bcc Mo(110) / 7.5 N atoms per nm² / CsCl-type NiAl(110) junction, sequence from the lowest layer up, 9:6 near-coincidence of surface cells, strains within 2.5%, 16° rotation between one crystal's close-packed rows and the next's
functional: r2SCAN + Landauer transport
remark: this method missed its lab check on sharp joins of pure metals; an idealized interface; a lower structure may exist
RA: 1.56 fΩ m²
average probability that an electron coming from the lower Mo is reflected: 63.8 %
average reflection probability of electrons arriving from the overlying NiAl: 61.8 %
areal Landauer conductance: 0.4031 ×10¹⁵ S/m²

hafnium-doped wurtzite AlN (12.5% of the cation sites) with 4.17% compensating cation vacancies, 0 GPa, Al$_{40}$Hf$_{6}$N$_{48}$ quasirandom supercell, single configuration, one polar domain
functional: r2SCAN+rVV10
remark: not checked against measurements
piezoelectric modulus e$_{33}$: 2.42 C m⁻²
piezoelectric modulus e$_{31}$: -0.59 C m⁻²
piezoelectric modulus e$_{15}$: -0.25 C m⁻²
substrate-clamped piezoelectric coefficient (e$_{31}$,f): -1.65 C m⁻²

zinc-blende boron phosphide, C at an interstitial site (C$_{i}$)
functional: G0W0 from r2SCAN + r2SCAN relaxation energies
remark: a lower state may be missing; not converged with the cell's size; not checked against measurements
(+/0) defect level above the top of the valence band: 1.18 eV
(0/-) defect level above the top of the valence band: 1.78 eV

initially bare m-HfO$_{2}$(-111) at an oxygen replacement density of 3.1 nm⁻², with 2 F taking the place of each O, surface area of 1.31 nm² per cell
functional: r2SCAN+rVV10
Q$_{Bader}$ (mean, before modification) of surface Hf that ends up bonded to 1 added F: 2.69 e
mean Bader charge of surface Hf bonded to 1 added F, after modification: 2.74 e
d$_{bb}$(Hf–O), mean over intact back bonds, before modification, surface Hf bonded to 1 added F: 2.165 Å
mean bond distance from surface Hf carrying 1 added F to its back-bonded O neighbors, intact bonds, after modification: 2.146 Å

a-In–Ga–Zn–O with cation ratio In:Ga:Zn = 10:1:1, nearest metal to an H on metal at an O vacancy holding one H (charge -1; with two electrons trapped on metals)
functional: LAK ΔSCF on r2SCAN geometries
remark: not checked against measurements; a learned potential made the glass; without the cell's charged background, about 0.2 eV higher per unit of positive charge; most sites may ionize in a larger cell; some sites include a lasting rearrangement of the glass; most sites are probably less stable than at charge +1
average In 3d binding energy shift for 7 sites occupied by In, with respect to the In average in the defect-free film: 0.14 eV
In 3d CLS (min. of 7 In sites, site BE minus average In BE in the defect-free film): -0.02 eV
ΔBE(In 3d) relative to the In mean in the defect-free film (max of 7 In sites): 0.37 eV

zirconia (space group Pca2$_{1}$, #29), Si dopant on an O site (Si$_{O}$), 4a site, nearest neighbours 3 Zr + 1 O, d$_{avg}$ = 2.23 Å
functional: DD-RSH-CAM
remark: a further charge may be stable
highest stable defect charge state: 4 e
lowest stable charge state: -2 e

polar orthorhombic (Pca21) ZrO2 with Mg on 6.25% of the cation sites and compensating vacancies on 3.12% of the O sites, (001) film at 0% biaxial strain, one quasi-random Zr30Mg2O62 cell
functional: r2SCAN+rVV10
remark: the polar phase is strongly distorted
volume per cation site: 33.79 Å³
average anion off-centring along the polar direction, relative to the fluorite sites: 0.205 Å
in-plane film stress, averaged over the two in-plane directions (tensile > 0): 0.4 GPa

CH$_{2}$CCH$_{2}$ on Ir(211)
functional: rev-vdW-DF2
remark: this method missed its lab check
ΔE$_{ads}$ (negative for stable adsorption): -3.01 eV
formation energy relative to CH$_{4}$(g) and H$_{2}$(g): 1.69 eV

alpha-quartz silica, Pt at an interstitial site (Pt$_{i}$), net magnetization 0 μB (q = +2), 1 μB (q = +1)
functional: r2SCAN
remark: a lower electronic state was found; such energies were too low in their lab check
classical (Franck-Condon) emission energy for radiative electron capture at charge +2: 3.83 eV
vertical valence-band-to-defect transition energy, initial charge +2: 2.77 eV

cyclo-C(CH$_{2}$CH$_{3}$)CH$_{2}$CH$_{2}$CH$_{2}$CH adsorbed on Ru(0001)
functional: detailed balance with unit sticking on r2SCAN+rVV10//rev-vdW-DF2
remark: the same calculation in rev-vdW-DF2 missed its lab check on binding energies
log10 of the desorption rate constant in s⁻¹ at 200 °C: -3.1
log10 of the desorption rate constant in s⁻¹ at 300 °C: 0.6
log10 of the desorption rate constant in s⁻¹ at 400 °C: 3.2

a-In–Ga–Zn–O with cation ratio In:Ga:Zn = 3:1:2, Zn atom (bonded to 3 O and 1 H; to 4 O without the defect; 1.72 Å from the defect) at an O vacancy holding one H (charge +1; as H on metal; the missing O was bonded to 1 In, 1 Ga and 2 Zn; nearest metals Zn at 2.0 Å, Zn at 2.0 Å, In at 2.5 Å, Ga at 2.9 Å and Ga at 3.2 Å)
functional: r2SCAN
remark: such values missed their lab check; a learned potential made the glass
QCC C_Q for Zn-67: -17.2 MHz
EFG asymmetry parameter η: 0.86

4-cation-layer free-standing (0001) slab of hexagonal wurtzite AlN (P63mc), 2×2 cell, with 1 × (N³⁻ added on the positive face and N³⁻ taken off on the negative face) per 33 Å² cell
functional: LDA on r2SCAN+rVV10 geometries
remark: not checked against measurements; unsure, as the film's gap is nearly or fully closed in r2SCAN+rVV10
surface energy per unit area (mean of both faces): 3.35 J/m^2
energy relative to bulk wurtzite (P63mc): 872.3 meV per cation
ΔE$_{vac}$ (P+ surface minus P− surface): -0.08 eV

In-Zn-O in the amorphous phase (In:Zn at. ratio 1:3), Zn atom (bonded to 4 O; 3.35 Å from the defect) (the higher in coupling of 2 such) at an O vacancy holding one H (charge +1; as H on metal; the missing O was bonded to 4 Zn; nearest metals Zn at 1.7 Å, Zn at 2.0 Å, Zn at 2.4 Å, Zn at 2.6 Å and Zn at 3.4 Å)
functional: HSE06 on r2SCAN geometries
remark: such values missed their lab check; a learned potential made the glass; includes a lasting rearrangement of the glass
QCC C_Q for Zn-67: 19.2 MHz

Co(0001): cyclo[CH$_{2}$CH$_{2}$CH$_{2}$CH$_{2}$CH]* → cyclo[CH$_{2}$CH$_{2}$CH$_{2}$CHCH]* + H*
functional: harmonic transition-state theory on RPBE//rev-vdW-DF2
log₁₀ of the forward rate constant k$_{f}$ (s⁻¹) at 200 °C: 11.6
log₁₀ of the forward rate constant k$_{f}$ (s⁻¹) at 300 °C: 11.9
log₁₀ of the forward rate constant k$_{f}$ (s⁻¹) at 400 °C: 12.1
log₁₀(k_−1/s⁻¹), reverse step, per site with θ = 1 for each reacting adsorbate, T = 300 °C: 8.5

4H-polytype SiC(000-1) otherwise covered by H, reaction Cl* + H* → HCl(g) (recombinative desorption) at two neighbouring top atoms (C-Cl and C-H), A = 0.98 nm² per surface cell
functional: rev-vdW-DF2//r2SCAN+rVV10
remark: r2SCAN+rVV10 missed its lab check on barriers; its electronic state is in doubt; the saddle may be that of another motion
activation energy E$_{a}$: 3.47 eV
ΔE‡_rev (referenced to an intermediate): 0.01 eV

α-germanium, K hopping between interstitial positions, path: the lowest for long-range travel, charge +1
functional: r2SCAN
remark: this method missed its lab check
migration barrier at a hydrostatic volumetric strain of -1.5%: 1.407 eV
migration barrier at a hydrostatic volumetric strain of +1.5%: 1.346 eV
migration energy at -2% biaxial strain in the (001) plane for the most favorable orientation: 1.419 eV
migration energy at +2% biaxial strain in the (001) plane for the most favorable orientation: 1.316 eV
migration energy at -1% strain under uniaxial stress along [110], most favorable orientation: 1.326 eV
migration energy at +1% strain under uniaxial stress along [110], most favorable orientation: 1.302 eV

Ti(cyclo[CCHCHCHCH]) adsorbed on N/Ti-terminated TiN(100)
functional: optB88-vdW//rev-vdW-DF2
remark: the same calculation in rev-vdW-DF2 missed its lab check
ΔE$_{f}$ (vs. Ti(s), CH$_{4}$(g), H$_{2}$(g)): 5.77 eV

Zr(NEtMe)4 adsorbed on fluorinated wurtzite ZnO(10-10), with 11.9 F per nm², intact molecule, surface coverage 0.50 nm^-2
functional: r2SCAN+rVV10
remark: the surface is metastable, as it has a lower form; a bond of the surface opens
net QTAIM charge of the adsorbate: 0.45 e
adsorbate-induced shift of the vacuum level: -1.59 eV

the reaction 6 Al(CH3CH(CH2)CH3)3(g) + Ru(C6H6)(chd)(g) → RuAl6(s) + chd(g) + C6H6(g) + 17/2 CH3CH(CH3)CH3(g) + 19/2 CH3C(CH2)CH3(g) + 1/2 H2(g), chd: 1,3-cyclohexadiene
functional: RPBE//rev-vdW-DF2
remark: this method missed its lab check, putting depositions too far uphill
electronic energy of reaction: -6.14 eV
reaction free energy ΔG(T = 200 °C, p$_{i}$ = 1 bar for each gas): -16.44 eV
reaction free energy ΔG(T = 300 °C, p$_{i}$ = 1 bar for each gas): -18.44 eV
reaction free energy ΔG(T = 400 °C, p$_{i}$ = 1 bar for each gas): -20.42 eV

hexagonal boron nitride, N–H defect pair (N$_{B}$–H$_{i}$), at the measured lattice, charge +1, C3v symmetry, atom: the defect's N, with 1 H and 3 N as neighbours
functional: r2SCAN
highest single-atom vibrational wavenumber with all other atoms frozen: 1083 cm⁻¹
Einstein wavenumber along the intermediate principal axis (all other atoms fixed): 874 cm⁻¹
Einstein wavenumber along the softest principal axis (all other atoms fixed): 871 cm⁻¹

gas-phase reaction e + SnBrI$_{2}$ → SnI$_{2}$⁺ + Br + 2e with rearrangement of the fragment ion
functional: CCSD(T)//ωB97X-D3(BJ)
remark: not checked against measurements
thermodynamic energy threshold E$_{thr}$ at 0 K: 10.29 eV

the aqueous oxidation of the Si-Si bond of Si(SiH3)2(OH)-SiH3 (a cluster model of silicon) by H2O2 with H3O⁺, 3 further explicit waters, etchant at 1 mol/L, its parts already together, one-step oxidation
functional: r2SCAN-D4/SMD//B3LYP-D4
remark: this method missed its lab check
ΔG‡ at 25 °C (maximum rise in G from the reactants or any prior minimum): 66.6 kJ mol⁻¹
log₁₀(k$_{TST}$/s⁻¹) per bond (25 °C, [preassociated etchant] = 1 M): 1.1

P on the Al site at the coincidence interface between NiAl(110) and Si-terminated 3C-SiC(111), most open Al site substituted (one solute per 1.16 nm²), 10:14 commensurate cells, misorientation 10.9°, SiC strains 1.4% and -0.6%
functional: r2SCAN
remark: not checked against measurements; an idealized interface, with no sites tried inside the SiC
segregation energy E$_{seg}$ (zero: solute substituting in bulk NiAl, negative: bound): -1.18 eV

isolated neutral Mn–Os atom pair, lowest-lying state found, unrestricted orbitals
functional: scalar-relativistic r2SCAN
difference between the numbers of majority- and minority-spin electrons at 1.3 Å: 3
difference between the numbers of majority- and minority-spin electrons at 1.4 Å: 3
difference between the numbers of majority- and minority-spin electrons at 1.5 Å: 3
difference between the numbers of majority- and minority-spin electrons at 1.6 Å: 3
difference between the numbers of majority- and minority-spin electrons at 1.8 Å: 3